Computed values

Calculations on AuPd₅Sr₈ [I4̄] with HISS yield a density of electronic states g(E) within roughly 0.4 eV on either side of the Fermi level of 0.413 states/eV per atom.
Calculations on the (101) face of PtNb₂ [I4/mcm] (slab thickness = 6.0 Å) with r2SCAN yield a mean NN distance of 2.608 Å, a geometric slab thickness excluding atomic radii of 4.308 Å and a shortest interatomic distance of 2.574 Å.
With PET-MAD-S 1.6 (machine-learned potential), we obtain for Ir5Pt [P4/mmm] a bulk elastic modulus of 271 GPa.
Calculations on Sc2Ag [C2/m] with r2SCAN yield a mass density of 4.977 g cm⁻³, a mean NN distance of 2.953 Å and an average nearest-neighbor distance around Ag (CN = 12) of 3.078 Å.
With r2SCAN, we obtain for the Au_Al defect in AlFe₃ [Fm3̄m] (1 of 8 replaced) an energy of substitution of 1.36 eV.
Calculations on the neutral Seᵢ defect in Hf₂Se₃ [P2₁/m] (30 atoms/cell) with PBEsol (remark: doubtful: it relaxed to a cell whose proportions differ from the given one's by over 8%) yield a density of electronic states g(E) within roughly 0.4 eV on either side of the Fermi level of 0.412 states/eV per atom.
Calculations on Ga₂Rh₃V [P4/mmm] with mBEEF yield a density of electronic states g(E) within roughly 0.4 eV on either side of the Fermi level of 0.536 states/eV per atom.
With LDA, we obtain for the Ga_Ge defect (site 7 of 9) in Sn₂Ge₉Si [P3m1] (1 of 36 replaced) (remark: doubtful: it includes the strain energy of another functional's geometry) an energy of substitution of 0.00 eV.
With r2SCAN+rVV10, we obtain for the Ru_Co defect in Al₂Ni₂PtCo [P4mm] (1 of 4 replaced) a density of electronic states g(E) within roughly 0.4 eV on either side of the Fermi level of 0.654 states/eV per atom, a spin polarisation near the Fermi level of -19.62 %, a M_tot per cell of 6.351 μ_B and a highest spin moment of any atom of 1.786 μ_B.
With r2SCAN, we obtain for a (112̄0)-oriented film of Pd₂YSb (around 11 Å in thickness, indices relative to the ordered structure's axes) a density of electronic states g(E) within roughly 0.2 eV on either side of the Fermi level of 0.551 states/eV per atom.
Calculations on SnZn₆O₈ [Fm3̄m] with HSE06 (remark: doubtful: two programs disagree under PBEsol) yield a calculated band gap of 2.81 eV.
Calculations on the neutral Mg_La defect (site 2 of 2) in YLa₂Mg [I4̄m2] (36-atom supercell, referenced to the pure elements) with r2SCAN yield an E_f of 0.01 eV.
With HSE06, we obtain for the (101̄1) face of Co₆W₇ [R3̄m] (slab thickness = 12.2 Å) a calculated band gap of 0.00 eV.
With PBEsol, we obtain for NbNi2Al [P4/mmm] a density of electronic states g(E) within roughly 0.2 eV on either side of the Fermi level of 0.697 states/eV per atom, an average Fermi velocity of 4.222 10⁵ m/s, a polycrystalline shear modulus in the Voigt-Reuss-Hill approximation of 86.20 GPa, a polycrystalline Young's modulus (Hill) of 225.3 GPa, an elastic stiffness coefficient c11 of 273.9 GPa and an elastic stiffness coefficient c12 of 146.8 GPa.
With r2SCAN, we obtain for the (100) surface of Ni6SbTe2 [I4mm] (5.6 Å film) a mean NN distance of 2.460 Å and a shortest interatomic distance of 2.333 Å.
Calculations on ZrTa3W8 [P3m1] with r2SCAN yield a formation energy per atom of 0.04 eV/atom.